GGA-PBEsol predicts that a nanosheet of W2MoReSeS7 (remark: doubtful: the cells may be in different spin or electronic states, so their differences needn't come from the stated change) has an energy of mixing from W2MoReS8 and W2MoReSe8 as such sheets of -4.805 meV/atom.